Relaxed structures from a DFT study of Ga on In's site next to Zn on In's site in In2O3 (Ia-3); on the In site with 6 O at 2.18 Å and the In site with 6 O at 2.13 to 2.23 Å

They can include metastable forms, forms that only their symmetry keeps from distorting, and reference structures, such as a clean host or a free molecule. Many lattices were held, and may come from another functional. Learned potentials proposed many of the starting structures, and made any amorphous part.

A supercell with the defect (1 Ga, 62 In, 96 O and 1 Zn atoms, charge -1), relaxed in r2SCAN:
160
Lattice="0 -10.157 -10.157 0 -10.157 10.157 -10.157 0 10.157" pbc="T T T"
In -2.155 -10.18 -7.662
O -0.959 -11.586 -6.443
O -1.422 -8.818 -6.074
In -2.54 -12.351 -5.089
In -0.003 -10.156 -5.085
In 0 -5.073 -5.073
O -1.425 -13.899 -4.114
O -3.641 -8.822 -4.112
O -4.106 -11.588 -3.741
O -1.34 -11.126 -3.665
O -0.97 -6.507 -3.739
In -0.004 -12.701 -2.887
In -2.193 -15.252 -2.535
In -2.885 -10.159 -2.543
In -2.197 -5.075 -2.546
In -5.12 -12.665 -2.195
In -0.003 -7.615 -2.192
O -6.471 -11.093 -1.458
O -3.744 -14.261 -1.433
O -1.339 -9.194 -1.425
O -0.964 -3.664 -1.353
O -0.969 -13.822 -1.345
O -4.104 -8.731 -1.343
O -1.42 -16.608 -0.968
O -3.665 -11.495 -0.972
O -1.422 -6.421 -0.964
In -7.678 -12.272 -0.072
In 0.001 -15.246 -0.006
In -2.547 -13.038 -0.009
In -5.114 -10.154 -0.029
In -0.001 -10.157 0.002
In -2.543 -7.965 0.001
In -5.081 -5.083 0.001
In -2.513 -2.858 -0.01
O -1.34 -1.288 0.868
O -3.644 -16.588 0.963
O -1.427 -11.499 0.965
O -6.488 -8.805 0.976
O -3.649 -6.416 0.972
O -0.875 -18.974 1.295
O -4.114 -13.809 1.338
O -6.082 -11.58 1.331
O -8.871 -11.016 1.349
O -0.963 -8.729 1.345
O -4.102 -3.644 1.335
O -1.346 -14.267 1.415
O -3.738 -9.197 1.416
O -6.427 -6.051 1.423
O -1.336 -4.081 1.424
In -0.003 -12.696 2.199
In -5.075 -7.618 2.196
In -2.882 -15.237 2.535
In -7.295 -10.15 2.515
In -2.193 -10.153 2.546
In -2.874 -5.07 2.535
In -5.091 -12.688 2.869
In -10.151 -7.638 2.86
In -5.075 -2.533 2.882
O -1.338 -16.21 3.647
O -3.725 -0.961 3.645
O -4.108 -16.657 3.737
O -6.418 -14.265 3.653
O -9.192 -13.799 3.723
O -0.965 -11.574 3.737
O -3.743 -11.125 3.652
O -8.808 -9.191 3.669
O -6.047 -8.733 3.738
O -4.103 -6.502 3.738
O -1.337 -6.045 3.653
O -6.422 -4.102 3.658
O -3.658 -13.891 4.103
O -6.515 -11.492 4.101
O -1.414 -8.818 4.118
O -8.736 -6.424 4.112
O -3.651 -3.739 4.106
In -2.537 -17.438 5.074
In -5.079 -15.237 5.082
In -7.621 -13.04 5.073
In -2.537 -12.353 5.078
In -5.08 -10.158 5.079
In -7.616 -7.959 5.08
In -2.53 -7.279 5.084
In -5.08 -5.076 5.077
In -7.631 -2.86 5.099
O -6.509 -16.567 6.047
O -8.736 -11.499 6.046
O -1.42 -13.886 6.052
O -3.649 -8.821 6.055
O -6.5 -6.422 6.052
O -6.054 -13.81 6.421
O -4.118 -11.581 6.423
O -9.193 -8.734 6.424
O -0.962 -6.521 6.438
O -6.046 -3.655 6.415
O -6.435 -19.36 6.522
O -3.742 -16.213 6.505
O -8.816 -14.267 6.503
O -1.363 -11.122 6.49
O -6.42 -9.188 6.507
O -3.737 -6.049 6.501
O -8.824 -4.113 6.518
In -5.106 -17.8 7.272
In -5.07 -7.62 7.279
In -7.279 -15.248 7.623
In -7.965 -10.157 7.617
In -2.866 -10.166 7.638
In -7.275 -5.071 7.619
In -10.147 -17.853 7.997
In -5.082 -12.701 7.961
O -8.818 -16.223 8.732
O -3.734 -14.265 8.735
O -6.426 -11.123 8.734
O -8.814 -6.05 8.739
O -6.055 -16.672 8.826
O -9.195 -11.583 8.813
O -1.309 -9.293 8.822
O -4.09 -8.732 8.818
O -6.045 -6.502 8.816
O -9.305 -1.317 8.874
O -6.506 -13.895 9.188
O -3.671 -11.505 9.193
O -8.731 -8.815 9.194
O -6.524 -3.723 9.188
O -8.838 -19.018 9.314
Ga -10.124 -20.304 10.119
In -7.651 -17.472 10.157
In -7.619 -12.352 10.159
In -5.076 -10.153 10.156
In -2.495 -8.001 10.177
In -7.616 -7.269 10.16
In -10.153 -5.064 10.156
In -5.082 -5.069 10.151
O -8.738 -13.889 11.122
O -6.495 -8.811 11.121
O -8.722 -3.702 11.111
O -9.196 -16.64 11.511
O -6.047 -11.576 11.496
O -9.19 -6.488 11.502
O -8.814 -11.121 11.581
O -3.717 -9.194 11.582
O -6.418 -6.041 11.58
In -10.127 -2.492 12.305
In -5.071 -7.618 12.353
In -7.959 -15.233 12.7
In -7.272 -10.15 12.702
In -7.963 -5.066 12.694
In -10.145 -7.622 13.051
O -8.813 -9.192 13.818
O -9.189 -13.812 13.894
O -6.046 -8.729 13.891
O -6.5 -11.499 14.259
O -8.722 -6.425 14.274
In -10.151 -5.089 15.24
In -10.128 -10.161 15.275
In -5.099 -10.155 15.254
In -7.628 -7.991 15.288
O -8.731 -11.502 16.239
O -9.176 -8.755 16.616
In -10.141 -12.64 17.464
Zn -7.967 -10.149 17.781
